DFT results

Crystal	Case	Theory	Remark	Vacuum work function [eV]
WTiSeS$_3$	free-standing 2D crystal	SOGGA	doubtful	5.65
ZrReS$_4$	free-standing 2D crystal, same cell size and shape as MoReS$_4$	PBEsol	-	5.75